Computed values

tetragonal BaNi$_{2}$As$_{2}$(101) slab, film thickness 11.6 Å by PW91 (remark: doubtful: it includes the strain energy of another functional's geometry) => surface energy 0.59 J/m²
NbAs (niobium arsenide) (space group I4$_{1}$md), (100)-oriented surface, film thickness 5.2 Å by PBE => surface energy 2.27 J/m²
InAlSbBi (space group R3m), (11-20) surface, 9.2 Å film by PBE+D3(BJ) => surface energy 0.56 J/m²
BaFe2S3 (space group Cmcm), (110) surface, 13.2 Å film by LDA (remark: doubtful: it includes the strain energy of another functional's geometry) => surface energy 0.56 J/m²
wurtzite ZnS (space group P63mc), (10-10) surface, 13.3 Å film by PBEsol (remark: doubtful: it includes the strain energy of another functional's geometry) => surface energy 0.47 J/m²
Li$_{2}$Au$_{5}$(100) slab (space group C2/m), film thickness 14.0 Å by PBE (remark: doubtful: it includes the strain energy of another functional's geometry) => surface energy 0.70 J/m²
marcasite iron ditelluride(001) slab (space group Pnnm), film thickness 5.8 Å by PBE (remark: doubtful) => surface energy 0.98 J/m²
TiSiGe(001) slab (space group P2/c), film thickness 12.0 Å by PBEsol => surface energy 1.91 J/m²
Ta$_{3}$CN$_{2}$(010) slab (space group Amm2), film thickness 9.2 Å by WC (remark: doubtful: it includes the strain energy of another functional's geometry) => surface energy 3.60 J/m²
ordered Cd$_{0.5}$Zn$_{0.5}$Se(11$\bar{2}$0) slab (space group P3m1), film thickness 6.3 Å by PBEsol (remark: doubtful: it includes the strain energy of another functional's geometry) => surface energy 0.33 J/m²
LaB$_{6}$ (lanthanum hexaboride) (space group Pm$\bar{3}$m), (111)-oriented surface, film thickness 11.9 Å by PET-OMAD-S (machine-learned potential) => surface energy 1.46 J/m²
Pt2Pd3 (space group Immm), (010) surface, 7.9 Å film by SevenNet-l3i5 (machine-learned potential) => surface energy 1.37 J/m²
orthorhombic PtSi (space group Pnma), (010) surface, 5.4 Å film by PET-OMAD-S (machine-learned potential) => surface energy 1.68 J/m²
rock-salt NaCl(001) slab (space group Fm$\bar{3}$m), film thickness 14.0 Å by PBEsol => surface energy 0.17 J/m²; vs lab value: surface energy 0.3 J/m² ((001) face, extrapolated to 0 K, cleavage or contact angle)
SnSi2CGe2 (space group Cm), (010) surface, 5.5 Å film by r²SCAN (remark: doubtful: it includes the strain energy of another functional's geometry) => surface energy 0.98 J/m²
monoclinic hafnium dioxide(010) slab, film thickness 10.3 Å by WC (remark: doubtful: it includes the strain energy of another functional's geometry) => surface energy 2.75 J/m²